Calculations on monoclinic RbBeUS4 [P21/m] with r2SCAN shifted to the HSE06 gap yield a computed onset above band gap of 0.00 eV, an onset of direct absorption at 10 per μm of 1.47 eV, a direct absorption at 589 nm of 12 per μm and an efficiency of an ideal solar cell 0.5 μm thick by direct absorption of 31.6 %.